First-principles data

Within HSE06 ΔSCF on r²SCAN geometries, a Ga atom (neighbours O at 1.83, 1.85 and 1.86 Å; H at 1.56 Å; nearest metal Ga at 2.87 Å; 1.56 Å from the defect) at an O vacancy holding one H (charge +1; as H on metal; the missing O was bonded to 2 Ga and 1 Zn; nearest metals Ga at 1.6 Å, Zn at 2.3 Å, Ga at 2.8 Å, Ga at 2.8 Å and Ga at 3.2 Å) in amorphous gallium zinc oxide with an atomic Ga:Zn ratio of 5:1 (remark: not checked against measurements; a learned potential made the glass; without the cell's charged background, about 0.2 eV higher per unit of positive charge) is found to have a Ga 2p core-level binding energy shift relative to the Ga average in the defect-free film of -0.21 eV.